HSE06 on r²SCAN geometries run on a-InGaO (In:Ga = 2:1), In atom (bonded to 4 O at 1.99 to 2.20 Å), quenched, defect-free, sample ID 5 (remark: such values missed their lab check, which had only other elements; a learned potential made the glass) finished: nuclear quadrupole interaction constant C_Q(¹¹⁵In) = -368 MHz